Simulation summary

## SnO, sheet
PBE results
conduction band minimum below the vacuum level: 2.35 eV